According to r²SCAN with spin–orbit coupling, holes in monoclinic ordered Mg0.5Zn0.5S (space group Cm) has a Seebeck coefficient at 300 K (doping 1e+18 per cm³) of 629 μV/K, a Seebeck coefficient at 300 K (doping 1e+19 per cm³) of 432 μV/K, a Seebeck coefficient at 300 K (doping 1e+20 per cm³) of 246 μV/K and a Seebeck coefficient at 300 K (doping 1e+21 per cm³) of 96 μV/K.

According to r²SCAN+rVV10, monoclinic MnNb2S6 (space group C2/m) (T = 600 K) has a lattice thermal conductivity within one 100 nm grain (a) of 0.83 W/(m K), a lattice thermal conductivity within one 100 nm grain (b) of 9.7 W/(m K) and a lattice thermal conductivity within one 100 nm grain (c) of 3.6 W/(m K).

According to r²SCAN with spin–orbit coupling, holes in orthorhombic Sr2La2O5 (space group Cmce) has a Seebeck coefficient at 600 K (doping 1e+18 per cm³) of 743 μV/K, a Seebeck coefficient at 600 K (doping 1e+19 per cm³) of 545 μV/K, a Seebeck coefficient at 600 K (doping 1e+20 per cm³) of 349 μV/K and a Seebeck coefficient at 600 K (doping 1e+21 per cm³) of 164 μV/K.

At the r²SCAN+rVV10 and r²SCAN level, RbAs (space group P212121) shows an elastic constant (C44) of 6.8 GPa, an elastic constant (C55) of 13.5 GPa and an elastic constant (C66) of 4.5 GPa.

According to DFT (r2SCAN), monoclinic YMoN3 (space group P21/m) has an electronic permittivity of 7.29, an ionic permittivity of 12.8, a refractive index of 2.70, a birefringence of 0.234, a reflectance below the gap of 0.211 and an electronic polarisability of 12.4 Å³ per formula unit.

According to DFT (r2SCAN), trigonal CaTiTeO6 (space group P312) has an electronic permittivity of 3.91, an ionic permittivity of 9.76, a refractive index of 1.98, a birefringence of 0.330, a reflectance below the gap of 0.108 and an electronic polarisability of 13.6 Å³ per formula unit.

At the r²SCAN+rVV10 level, monoclinic PtCr2O8 (space group C2/m) shows a volume of 13 Å³/atom.

According to r²SCAN with spin–orbit coupling, holes in HoSF (space group P4/nmm) has a Seebeck coefficient at 900 K (doping 1e+18 per cm³) of 697 μV/K, a Seebeck coefficient at 900 K (doping 1e+19 per cm³) of 499 μV/K, a Seebeck coefficient at 900 K (doping 1e+20 per cm³) of 308 μV/K and a Seebeck coefficient at 900 K (doping 1e+21 per cm³) of 156 μV/K.

At the r²SCAN with spin–orbit coupling level, monoclinic Tl2CS3 (space group C2/c) shows a undoped conductivity over relaxation time (900 K) of 0.00076 ×10¹⁸ per Ω m s.

At the r²SCAN+U level, triclinic Ba4Co3NbO12 (space group P1) shows a vibrational free energy (50 K) of 62 meV/atom, a vibrational free energy (100 K) of 60 meV/atom, a vibrational free energy (200 K) of 50 meV/atom, a vibrational free energy (298 K) of 32 meV/atom, a vibrational free energy (600 K) of -60 meV/atom and a vibrational free energy (1000 K) of -237 meV/atom.

According to DFT (r2SCAN), orthorhombic Rh2B (space group Pnma) has a phonon-limited resistivity at 300 K of 63 μΩ cm.

According to r²SCAN+U, Ba2FeInO5 (space group Cmc21) (at 300 K) has a median free path (heat carriers) of 19 nm, a median speed (heat carriers) of 2.2 km/s and a median lifetime (heat carriers) of 9.1 ps.

At the r²SCAN with spin–orbit coupling level, triclinic BaAu2SnSeS3 (space group P1) (remark: The undoped crystal's own electrons and holes change the coefficient by 10 μV/K or more up to 10¹⁸ per cm³ at 900 K, and the second set's often at heavier doping and lower temperature too. Those values hang on the gap, and on giving electrons and holes the same relaxation time. r2SCAN usually makes a gap too narrow. HSE06 gives these bands a gap of 1.42 eV) shows a undoped conductivity over relaxation time (600 K) of 0.00026 ×10¹⁸ per Ω m s and a undoped conductivity over relaxation time (900 K) of 0.011 ×10¹⁸ per Ω m s.

At the r²SCAN+U level, triclinic GaTiF6 (space group P-1) shows an isochoric specific heat at 298 K of 0.708 J/(g K).

According to DFT (r2SCAN), monoclinic Pd2P2O7 (space group C2/c) has a rms displacement at 298 K (Pd, a) of 0.067 Å, a rms displacement at 298 K (Pd, b) of 0.081 Å, a rms displacement at 298 K (Pd, c) of 0.077 Å, a rms displacement at 298 K (P, a) of 0.069 Å, a rms displacement at 298 K (P, b) of 0.080 Å and a rms displacement at 298 K (P, c) of 0.074 Å.

At the DFT (r2SCAN) level, cubic LiPtGa2 (space group Fm-3m) shows a phonon energy below which half of the resistivity at 77 K lies of 7.7 meV.

At the r²SCAN with spin–orbit coupling level, holes in wurtzite BeTe (space group P63mc) shows a highest power factor over relaxation time (300 K) of 4.1 ×10¹⁰ W/(m K² s), a highest power factor over relaxation time (600 K) of 13 ×10¹⁰ W/(m K² s) and a highest power factor over relaxation time (900 K) of 25 ×10¹⁰ W/(m K² s).

According to DFT (r2SCAN), pyrite-type SnO2 (space group Pa-3) has a rms displacement along one axis at 0 K (Sn) of 0.030 Å and a rms displacement along one axis at 0 K (O) of 0.052 Å.

At the DFT (r2SCAN) level, tetragonal Sr2Cu2ZnO2S2 (space group I4/mmm) shows an energy above hull of 76 meV/atom, a cohesive energy of 4.37 eV/atom and a density of 5.44 g/cm³.

According to DFT (r2SCAN), tetragonal Li2CaHfF8 (space group I-4) (T = 300 K) has a frequency below which heat is carried in 100 nm grains (50%) of 58 cm-1 and a frequency below which heat is carried in 100 nm grains (90%) of 212 cm-1.

At the DFT (r2SCAN) level, tetragonal Mg4AuIn2 (space group I4/mmm) shows a resistivity at 300 K (a) of 6.6 μΩ cm and a resistivity at 300 K (c) of 12 μΩ cm.

According to r²SCAN with spin–orbit coupling, β-Ca3N2 (remark: The undoped crystal's own electrons and holes change the coefficient by 10 μV/K or more up to 10¹⁸ per cm³ at 900 K, and the second set's often at heavier doping and lower temperature too. Those values hang on the gap, and on giving electrons and holes the same relaxation time. r2SCAN usually makes a gap too narrow. HSE06 gives these bands a gap of 1.72 eV) has a undoped conductivity over relaxation time (900 K) of 0.0098 ×10¹⁸ per Ω m s.

According to r²SCAN+U, triclinic MgMnV(PO4)2F2 (space group P-1) has a vibrational free energy (50 K) of 84 meV/atom, a vibrational free energy (100 K) of 83 meV/atom, a vibrational free energy (200 K) of 76 meV/atom, a vibrational free energy (298 K) of 62 meV/atom, a vibrational free energy (600 K) of -13 meV/atom and a vibrational free energy (1000 K) of -165 meV/atom.

According to DFT (r2SCAN), trigonal Au7P10I (space group P-31m) has a vibrational free energy (50 K) of 40 meV/atom, a vibrational free energy (100 K) of 35 meV/atom, a vibrational free energy (200 K) of 14 meV/atom, a vibrational free energy (298 K) of -16 meV/atom, a vibrational free energy (600 K) of -150 meV/atom and a vibrational free energy (1000 K) of -385 meV/atom.

At the HSE06 with spin–orbit coupling level, holes in orthorhombic Y2ZrO5 (space group Pnma) shows a highest power factor over relaxation time (with a coefficient of at least 100 microvolt per K, 300 K) of 8.8 ×10¹⁰ W/(m K² s).

According to DFT (r2SCAN), orthorhombic Ag2BO2F (space group Cmcm) (remark: has imaginary modes; without LO-TO splitting) has a top optical phonon of 1395 cm-1.

According to r²SCAN and HSE06, NaO3 (space group Imm2) has an electronic permittivity of 2.32, an ionic permittivity of 2.13, a refractive index of 1.52, a birefringence of 0.416, a reflectance below the gap of 0.043 and an electronic polarisability of 3.77 Å³ per formula unit.

At the DFT (r2SCAN) level, orthorhombic ordered TiGe1.5Si0.5 (space group C2221) shows a highest mode slope of 4.5 cm-1/GPa, a highest mode Gruneisen parameter of 1.58, a least Gruneisen parameter of modes from 50 cm-1 of 0.6 and a bulk modulus of 126 GPa.

According to r²SCAN+rVV10, orthorhombic BaGdCuSe3 (space group Cmcm) (T = 300 K) has a lattice thermal conductivity within one 100 nm grain (a) of 2.4 W/(m K), a lattice thermal conductivity within one 100 nm grain (b) of 0.95 W/(m K) and a lattice thermal conductivity within one 100 nm grain (c) of 1.3 W/(m K).

According to HSE06 with spin–orbit coupling, c-Zr3N4 (space group I-43d) has a undoped conductivity over relaxation time (900 K) of 0.00061 ×10¹⁸ per Ω m s.

According to r²SCAN with spin–orbit coupling, anti-Ruddlesden-Popper Ba4Sb2O (remark: The undoped crystal's own electrons and holes change the coefficient by 10 μV/K or more up to 10¹⁸ per cm³ at 900 K, and the second set's often at heavier doping and lower temperature too. Those values hang on the gap, and on giving electrons and holes the same relaxation time. r2SCAN usually makes a gap too narrow. HSE06 gives these bands a gap of 0.95 eV) has a undoped conductivity over relaxation time (600 K) of 0.0021 ×10¹⁸ per Ω m s and a undoped conductivity over relaxation time (900 K) of 0.043 ×10¹⁸ per Ω m s.

According to r²SCAN+rVV10 and r²SCAN, triclinic GaSeS (space group P1) has a strongest Raman line of 86 cm-1, a strongest Raman line percent of area of 23, a strongest Raman line efficiency of 5600 ×10⁻⁹ per cm per sr, a total Raman efficiency of 24000 ×10⁻⁹ per cm per sr and a mean electronic permittivity of 6.93.